{"compound": "SiGe7", "space_group": "Cm", "system": "+2% biaxial strain in the (010) plane, other dimensions held", "method": "GFN1-xTB (tight binding)", "density of states within about 0.2 eV of the Fermi level [states/eV per atom]": 0.040, "energy relative to the unstrained cell [meV/atom]": 9.320, "mean in-plane stress, positive in tension [GPa]": 2.949}